Simulation summary

| Compound | Space group | Method | Result |
|---|---|---|---|
| tetragonal BiOI | - | Boltzmann equation in r²SCAN+rVV10 | off-diagonal share of the lattice thermal conductivity at 300 K from r2SCAN Boltzmann transport 4.15 %; highest-to-lowest directional ratio of lattice thermal conductivity κl at 300 K obtained by solving the BTE with r2SCAN force constants 6.54; worst-direction phonon thermal conductivity kph at 300 K (Boltzmann transport, r2SCAN) 0.57 W m⁻¹ K⁻¹; mean relative phonon linewidth at 300 K (BTE, r2SCAN) 4.14 %; average lattice thermal conductivity at 300 K (r2SCAN+rVV10) 2.67 W m⁻¹ K⁻¹ |
| tetragonal Ca3Al2O6 | I4/mmm | Boltzmann equation in r²SCAN+rVV10 | off-diagonal share of the lattice thermal conductivity at 300 K from r2SCAN Boltzmann transport 9.93 %; highest-to-lowest directional ratio of lattice thermal conductivity κl at 300 K obtained by solving the BTE with r2SCAN force constants 1.81; vdW-corrected r2SCAN phonon thermal conductivity κph in the direction of poorest heat conduction at 300 K 5.08 W m⁻¹ K⁻¹; mean relative phonon linewidth at 300 K (BTE, r2SCAN) 2.42 %; κl,avg (300 K, phonon BTE, r2SCAN) 7.81 W m⁻¹ K⁻¹ |
| Aurivillius-phase SrBi2Ta2O9 | Cmc21 | Boltzmann equation in r²SCAN | off-diagonal share of the lattice thermal conductivity at 300 K from r2SCAN Boltzmann transport 44.00 %; highest-to-lowest directional ratio of lattice thermal conductivity κl at 300 K obtained by solving the BTE with r2SCAN force constants 2.42; worst-direction phonon thermal conductivity kph at 300 K (Boltzmann transport, r2SCAN) 0.86 W m⁻¹ K⁻¹; mean relative phonon linewidth at 300 K (BTE, r2SCAN) 5.30 %; lattice thermal conductivity (κxx + κyy + κzz)/3 at 300 K in r2SCAN 1.67 W m⁻¹ K⁻¹ |
| chalcopyrite BeGeAs2 | - | Boltzmann equation in r²SCAN+rVV10 | off-diagonal share of the lattice thermal conductivity at 300 K from r2SCAN Boltzmann transport 0.29 %; highest-to-lowest directional ratio of lattice thermal conductivity κl at 300 K obtained by solving the BTE with r2SCAN force constants 1.04; worst-direction phonon thermal conductivity kph at 300 K (Boltzmann transport, r2SCAN) 45.84 W m⁻¹ K⁻¹; mean relative phonon linewidth at 300 K (BTE, r2SCAN) 0.25 %; average lattice thermal conductivity at 300 K (r2SCAN+rVV10) 47.1 W m⁻¹ K⁻¹ |